| formula | space group | system | theory | magnetization M [Bohr magnetons per atom] |
|---|---|---|---|---|
| Mn<sub>2</sub>GaAlGe<sub>2</sub> | P4mm, #99 | ε<sub>biax</sub> = -1.6% in the (110) plane | DFT (LDA) | 0.51 |